HSE06-D3(BJ)//r²SCAN+rVV10 with a CCSD(T) cluster correction predicts that the etch step (*O)2SiF2 + CF4(g) → (*O)SiF3 + *OCF3 (CF4 breaking the Si-O back bond) on hydroxylated α-quartz SiO2(0001) (9.7 geminal silanols/nm²) (1.44 nm² supercell) (remark: r2SCAN+rVV10 missed its lab check on barriers; a lower path may exist) has an activation barrier (from the adsorbed state) of 4.72 eV, a transition-state energy (relative to the separated reactants) of 4.59 eV, a reverse barrier of 2.58 eV and an overall barrier (largest rise from any state to a later one) of 4.72 eV.